Crystal & Symmetry & Case & Method & Remark & Result \\
\hline
monoclinic PdAu$_{3}$In$_{2}$ & C2/m & - & PBEsol & - & a-axis lattice constant 13.05 Å; cell length b 3.764 Å; c lattice constant 9.639 Å; D$_{calc}$ 14.12 g/cc; avg. NN distance r$_{NN}$ 2.794 Å; interaxial angle β in the conventional cell 112.9 deg \\
hexagonal Mn$_{3}$Ni (0001) surface & P6$_{3}$/mmc & 3.9 Å film & r2SCAN & - & work function Φ 5.15 eV \\
triclinic MgCd$_{3}$Hg$_{3}$S$_{7}$ & P1 & Ga on the Hg site (site 1 of 3), 1 in 6 & r2SCAN & - & a-axis lattice constant 4.156 Å; cell length b 9.261 Å; c lattice constant 10.08 Å; average nearest-neighbor distance at the 4-coordinate dopant site 2.321 Å; change in cell volume per atom -0.735 % \\
Rb2CdPb & Cmcm & Sb substituting for Pb, 1 in 8 & PET-OMat-S (machine-learned potential) & - & substitution energy -0.63 eV \\
tetragonal Ta$_{4}$CoP & I422 & As on the P site, 1 in 4 & HISS & - & electronic density of states near the Fermi level (within about 0.4 eV) 0.292 states/eV per atom \\
monoclinic CaMgAg$_{2}$Au$_{3}$ & C2 & - & r2SCAN & - & average nearest-neighbor distance around Ag (CN = 10) 2.902 Å; average nearest-neighbor distance around Au (CN = 10) 2.939 Å \\
tetragonal AuAg$_{5}$ (110) surface & P4/mmm & 8.1 Å film & r²SCAN+D3(BJ)+SOC & doubtful: it includes the strain energy of another functional's geometry & surface energy γ 1.42 J m-2 \\
tetragonal Hf$_{2}$Ga$_{2}$Al & P4/mbm & Sc on the Hf site, 1 in 16 & MS-PBEl & - & electronic density of states near the Fermi level (within about 0.4 eV) 0.418 states/eV per atom \\
tetragonal Fe$_{2}$CoPd$_{3}$ & P4/mmm & - & r2SCAN & - & magnetization M 1.55 μ_B/atom \\
Sr8AuAs5 & I-4 & neutral C interstitial, 28-atom cell, from the pure elements & HSE06 & doubtful: it includes the strain energy of another functional's geometry & defect formation enthalpy ΔH$_{f}$ 3.52 eV \\
ζ-Fe2N-type W$_{2}$C & - & P on the C site, 1 in 8 & SevenNet-0 (machine-learned potential) & - & substitution energy 0.91 eV \\
Ge$_{2}$Si$_{10}$H$_{3}$ & - & free-standing 2D crystal, with F for the outermost H & sX-LDA & - & conduction band minimum below the vacuum level 6.66 eV \\
Cu2In2Sb & C2/m & - & PBEsol & - & electronic density of states near the Fermi level (within about 0.2 eV) 0.354 states/eV per atom \\
Ca3Cu3Zn8 & C2/m & Ga substituting for Zn (5-fold site), 1 in 16 & BEEF-vdW & doubtful: it includes the strain energy of another functional's geometry & substitution energy -0.23 eV \\
orthorhombic MgCN$_{2}$ & Pnma & - & HSE06 & - & calculated largest energy gap near the Fermi level 5.779 eV; calculated HOMO-LUMO gap 5.779 eV \\
W5Mo3 & P4/mmm & neutral W vacancy (site 2 of 3), 32-atom cell & r2SCAN & - & average outward breathing displacement of the defect's nearest neighbours -0.022 Å; maximum atomic displacement in the host lattice 0.048 Å \\
monoclinic Pb$_{3}$Sn$_{2}$HgTe$_{6}$ & Pm & neutral H at an interstitial site, 24-atom cell & PBEsol & - & electronic density of states near the Fermi level (within about 0.4 eV) 0.227 states/eV per atom \\
orthorhombic ordered Sn$_{0.0625}$Si$_{0.4375}$Ge$_{0.5}$ & Amm2 & neutral vacant Si site (site 4 of 4), 32-atom cell & GFN1-xTB (tight binding) & - & calculated HOMO-LUMO gap 0.000 eV \\
monoclinic Ca$_{5}$MgS$_{6}$ (010) surface & C2/m & 17.7 Å film & PBEsol & - & conduction band minimum below the vacuum level 2.23 eV \\
orthorhombic Zr$_{2}$AuB$_{2}$ & Cmmm & Hf on the Zr site, 1 in 12 & r2SCAN & - & electronic density of states near the Fermi level (within about 0.4 eV) 0.445 states/eV per atom \\
trigonal V$_{4}$In$_{2}$CN (10-10) surface & P-3m1 & 10.3 Å film & PBEsol & - & avg. NN distance r$_{NN}$ 2.175 Å; film thickness measured between the outermost atomic centers 10.08 Å; minimum interatomic distance 1.881 Å \\
monoclinic WGeAs & C2/m & - & BEEF-vdW & doubtful: it includes the strain energy of another functional's geometry & E$_{form}$ 0.05 eV/atom \\
orthorhombic MgMnZn$_{6}$ (010) surface & Amm2 & 8.3 Å film & BEEF-vdW & - & electronic density of states near the Fermi level (within about 0.2 eV) 0.553 states/eV per atom; spin polarisation of the electronic states near the Fermi level -12.40 %; largest atomic spin magnetic moment 2.740 μ_B \\
monoclinic Ag$_{2}$B$_{2}$SSe$_{3}$ (100) surface & C2 & 13.5 Å film & r2SCAN & - & surface energy γ 0.46 J m-2 \\